[rev-vdW-DF2] Ru(0001) (clean), band of the C-H stretch of CH3 bonded to N (the lower in wavenumber of 2 such; 2 modes per cell) at the reacting site before the step NMe2* + H* → HNMe2 (earlier: HNMe2 dissociates at a bond to H), A_cell = 1.0 nm²: mean length of the stretching bonds = 1.120 Å
[rev-vdW-DF2] otherwise H-terminated Si(110), band of the Ge-H stretch of GeH bonded to two Ge and two Si (one mode per cell) at the reacting site after the step GeH3* → GeH* + H2(g) (at two bonded surface atoms (Ge-GeH3 and Ge-H)), A_cell = 1.3 nm² (remark: the product may have lower forms): mean length of the stretching bonds = 1.560 Å
[rev-vdW-DF2] hydroxylated (0001) surface of α-Al2O3 at a bridging OH coverage of 15.3 nm⁻², band of the O-H stretch of hydrogen-bonded OH bonded to two Al and Hf (one mode per cell) at the reacting site after the step O-H* + Hf(OMe)4 → O-Hf(OMe)3* + MeOH, A_cell = 1.4 nm² (remark: the product may have lower forms): mean length of the stretching bonds = 0.984 Å
[rev-vdW-DF2] β-Si3N4(0001) with surface densities of 6.0 nm⁻² for NH2 and 6.0 nm⁻² for NH, band of the antisymmetric Si-C stretch of CH3 bonded to Si (mixed with the rock of CH3 bonded to Si; skeletal bend at Si bonded to two C, Cl and N; one mode per cell) at the reacting site after the step N-H* + SiMe3Cl → N-SiMe2Cl* + CH4, A_cell = 1.5 nm² (remark: the product may have lower forms): mean length of the stretching bonds = 1.870 Å
[r2SCAN+rVV10] H-covered Ge(001)-2×1, with its top layer of Si, band of the Si-H stretch of SiH bonded to two Ge (one mode per cell) at the reacting site after the step H* + H* → H2(g) (with both atoms from the first of two neighbouring top atoms that aren't dimerised (SiH-H and SiH-H); each site atom also has an outer H), A_cell = 2.6 nm² (remark: the product may have lower forms): mean length of the stretching bonds = 1.492 Å, Cartesian force constant between the bond's two atoms (along the bond) = 16.4 eV/Å²
[PBEsol] α-cristobalite SiO2(101) with a single-silanol density of 4.9 nm⁻², band of the O-H stretch of OH bonded to Hf (the 3rd highest in wavenumber of 3 such; one mode per cell) at the reacting site before the step Hf-O-H* + SiH3(NiPr2) → Hf-O-SiH3* + HNiPr2 (earlier: HfCl4 binds at O-H and loses Cl as HCl, then H2O replaces the grafted group's Cl with OH, releasing HCl (three times)), A_cell = 1.6 nm²: mean length of the stretching bonds = 0.973 Å
[rev-vdW-DF2] saturated AlN(10-10) with one Al–NH2 bond per topmost Al and one N–H bond per topmost N, band of the antisymmetric Al-N stretch of NH bonded to three Al (mixed with the skeletal bend at NH bonded to three Al; one mode per cell) at the reacting site after the step N-H* + HfCl4 → N-HfCl3* + HCl, A_cell = 0.9 nm² (remark: the product may have lower forms): mean length of the stretching bonds = 1.882 Å
[rev-vdW-DF2] hydrogen-covered (000-1) face of 4H-SiC with bilayer-height steps, band of the Si-H stretch of SiH3 bonded to Si (3 modes per cell) at the reacting site after the step SiH2(g) + H* → SiH3* (at a surface Si atom at a step's edge; with very narrow terraces), A_cell = 2.6 nm² (remark: the product may have lower forms): mean length of the stretching bonds = 1.500 Å
[PBEsol] hydroxyl-terminated monoclinic HfO2(-111) with 2.3 terminal and 2.3 bridged OH per nm², band of the Si-O stretch of O bonded to two Hf and Si (mixed with the skeletal bend at Si bonded to three C and O; one mode per cell) at the reacting site after the step O-H* + SiMe3(NMe2) → O-SiMe3* + HNMe2, A_cell = 1.3 nm² (remark: the product may have lower forms): mean length of the stretching bonds = 1.674 Å
[r2SCAN+rVV10] otherwise H-covered Si0.5Ge0.5(001)-2×1, band of the symmetric Si-H stretch of SiH3 bonded to Si (2 modes per cell) at the reacting site after the step Si2H6(g) → SiH3* + SiH3* (at the two atoms of one dimer (bare Si and bare Si)), 2.5 nm² cell (remark: the product may have lower forms): mean length of the stretching bonds = 1.486 Å, Cartesian force constant between the bond's two atoms (along the bond) = 16.5 eV/Å²